Calculations on the band of the Si-O stretch of OH bonded to In and Si (mixed with the motion of the slab's own bonds; one mode per cell) at the reacting site before the step In-O-H* + HfCl4 → In-O-HfCl3* + HCl (earlier: InMe3 binds at O-H and loses Me as CH4, then H2O replaces the grafted group's Me with OH, releasing CH4 (twice)) on low-cristobalite SiO2(101) (single-silanol coverage: 4.9 nm⁻²) (1.6 nm² cell) with rev-vdW-DF2 yield an average length of the bonds undergoing the stretching vibration of 1.694 Å.
Calculations on the removal of one surface atom as SiCl4(g) on β-Si3N4(0001) with 6.0 OH and 6.0 NH per nm², after adsorbing 2.7 HCl per nm² (1.50 nm² cell) with HSE06//r2SCAN+rVV10 (remark: not checked against measurements; a rebuilt layer, which a real surface needn't reach; an upper bound; the starting surface has a lower form) yield an E_rem, lowest value among the sites found, any ligands sourced from the surface of 4.43 eV.
Calculations on an excess Ta atom in non-crystalline Al2O3 (Fermi level at mid-gap) with PBEsol on r2SCAN geometries (remark: not checked against measurements; a learned potential made the glass; a higher charge may be more stable) yield a stable charge state q of 3 e.
Calculations on a bilayer of α-In2Se3-type Al2Se3 (fourfold side down) on α-In2Se3-type Al2Se3 (fourfold side up) in AcBbA BaAcB stacking (sites lettered from the bottom, anions in capitals) with r2SCAN+rVV10 (remark: not checked against measurements) yield a distance from the top atomic plane of the lower layer to the bottom atomic plane of the upper layer of 3.375 Å, a wavenumber of the rigid-layer shear mode of 12.7 cm^-1 and an ω_LBM (rigid layers) of 26.4 cm^-1.
Calculations on an oxygen substitutional on nitrogen adjacent to hydrogen at an interstitial site in BN [F-43m, no. 216] (charge 0, C3v symmetry, local vibrational mode: the 2nd highest of 2, a bend or wag of H across its bond to B, 2-fold degenerate) with r²SCAN yield a proportion of the vibrational mode's kinetic energy localised on the hydrogen of the defect of 0.94.
Calculations on a lithium substitutional on zirconium in ZrHfO4 [P21, no. 4] (an ordered alloy) with r2SCAN with HSE06 band edges (remark: the host's gap may be too narrow; the carriers probably lie mostly on the host's atoms) yield a (+1/+2) charge transition level above the VBM of 0.81 eV, a (+1/+2) charge transition level below the CBM of 4.89 eV, a (-1/+1) charge transition level above the VBM of 1.19 eV, a (-1/+1) charge transition level below the CBM of 4.51 eV, a (-3/-1) charge transition level above the VBM of 1.57 eV and a (-3/-1) charge transition level below the CBM of 4.14 eV.
With LC-ωPBE-D3(BJ)/SMD//B3LYP-D4, we obtain for Si–Si bond cleavage in the silicon cluster model SiH2(OH)-SiH3 by HF2⁻ in the presence of NH4⁺ in aqueous solution (3 further explicit waters, etchant at 1 mol/L, its parts already together, an alternative to the lowest path found, associative path) (remark: this method missed its lab check) a Gibbs energy of activation at 25 °C taken as the largest increase from the reactants or any preceding minimum of 99.5 kJ mol⁻¹.
With r²SCAN, we obtain for a carbon substitutional on oxygen in hexagonal La2O3 [P-3m1, no. 164] (net spin 1 μB at charge +3 and 2 μB at charge +2, in a metastable form at charge +3) (remark: one charge is never the lowest (negative U); the host also self-traps holes; from an extrapolated curve; such barriers missed their lab check, and real ones can be far lower) a classical hole capture barrier at charge +2 from the configuration coordinate diagram of 0.01 eV.
With optB88-vdW//rev-vdW-DF2, we obtain for the splitting of surface-bound SiH2I2 into adsorbed SiH2I and one iodine adatom on the silicon-terminated (112) face of tetragonal WSi2 precovered with 6.4 bromine atoms per square nanometer (1.24 nm² cell) (remark: the same calculation in rev-vdW-DF2 missed its lab check on clean surfaces' barriers; the layer has a lower arrangement that the search missed; the surface itself rearranges; the layer rearranges into a higher form than its reference, and a lower one may exist; it binds differently on the clean surface) a transition-state energy relative to that on the clean surface, both referenced to the gas phase of 1.79 eV.
Calculations on a hydrogen substitutional on oxygen in α-Al2O3 (charge -2, 1 unpaired electron, H relaxed off the site, like an interstitial beside a vacancy, no free-carrier scattering, 1e20 defects/cm³) with PBEsol (partly with r2SCAN force constants) + T-matrix and Boltzmann transport (remark: the same calculation in r2SCAN missed its lab check on dopants that give free carriers; the defect's scattering is probably a little low; leaves out scattering by the defect's spin or reorientation) yield a ⟨τph-def⁻¹⟩ at 2 THz (IFC perturbation only) of 9.8 ns⁻¹, a ⟨τph-def⁻¹⟩ at 3 THz (IFC perturbation only) of 310 ns⁻¹, a ⟨τph-def⁻¹⟩ at 4 THz (IFC perturbation only) of 230 ns⁻¹, a ⟨τph-def⁻¹⟩ at 6 THz (IFC perturbation only) of 210 ns⁻¹, a ⟨τph-def⁻¹⟩ at 8 THz (IFC perturbation only) of 190 ns⁻¹ and a ⟨τph-def⁻¹⟩ at 12 THz (IFC perturbation only) of 210 ns⁻¹.
Calculations on an O atom (neighbours Zn at 1.90 Å (which has 4 O), Zn at 2.02 Å (3 O), In at 2.10 Å (6 O), In at 2.37 Å (4 O); 3.08 Å from the defect) at an O vacancy holding one H (charge -1; as H on metal; the missing O was bonded to 4 Zn; nearest metals Zn at 1.9 Å, Zn at 1.9 Å, Zn at 2.0 Å, Zn at 2.5 Å and In at 3.0 Å) in non-crystalline In-Zn oxide of metal composition In:Zn = 1:5 with r2SCAN ΔSCF (remark: not checked against measurements; a learned potential made the glass; it may ionize in a larger cell; metals trap two of the electrons, and in HSE06 such forms are almost never as stable as charge +1; without the cell's charged background, about 0.2 eV higher per unit of positive charge) yield an O 1s chemical shift in binding energy, referenced to the average of all O sites in the defect-free film of -0.75 eV.
Calculations on interstitial B paired with interstitial C in Ru [P63/mmc, no. 194] (96-site supercell, 1.78 Å apart, sharing 3 host neighbours, B beside 6 Ru, C beside 6 Ru) with RPBE on rescaled r2SCAN geometries (remark: not checked against measurements; may not be converged with the cell's size) yield an E_bind (> 0 attractive, < 0 repulsive) of -0.209 eV.
Calculations on W on Zn's site in ZnInGaO4 [R3m] (ordered model, charge +4, no free-carrier scattering, averaged over directions) with PBEsol (partly with r2SCAN force constants) + T-matrix and Boltzmann transport (remark: the same calculation in r2SCAN missed its lab check on dopants that give free carriers; the defect's scattering is probably a little low; the real, disordered material conducts heat much less well) yield a defect density required to reduce the lattice thermal conductivity by 10% at 300 K of 1.1e+19 cm⁻³ and a defect density required to reduce the lattice thermal conductivity by 50% at 300 K of 2.4e+20 cm⁻³.
With r2SCAN ΔSCF, we obtain for a Ga atom (neighbours O at 1.89, 1.93, 2.02 and 2.06 Å; H at 1.60 Å; nearest metal In at 3.05 Å; 1.6 Å from the defect) at an O vacancy holding one H (charge +1; as H on metal; the missing O was bonded to 2 Ga; nearest metals Ga at 1.8 Å, Ga at 2.4 Å, Zn at 2.7 Å, Ga at 2.9 Å and Zn at 3.0 Å) in amorphous In-Ga-Zn oxide (In:Ga:Zn = 1:4:1) (remark: not checked against measurements; a learned potential made the glass; without the cell's charged background, about 0.2 eV higher per unit of positive charge) a Ga 2p chemical shift in binding energy, referenced to the average of all Ga sites in the defect-free film of -0.01 eV.
With r²SCAN, we obtain for a free-standing 1.1 nm thick (100) film of CuAl2 [I4/mcm] (11 atomic layers, both faces Al-terminated and cut 1.09 Å above the next Al layer, with 3.5 F atoms/nm² adsorbed in an ordered layer on the top face) (remark: this method missed its lab check on elements' work functions; partly reconstructed from the ideal cut) a (Φ_top + Φ_bottom)/2 of 4.96 eV.
With rev-vdW-DF2, we obtain for the elementary step SiH3CH3* → CH3* + SiH3* on the Si-terminated tetragonal MoSi2(112) slab bearing 19.4 Mo per nm² (1.24 nm² cell) (remark: this method missed its lab check on clean surfaces' barriers) an Ea,app (from the gas-phase reactant) of -1.70 eV.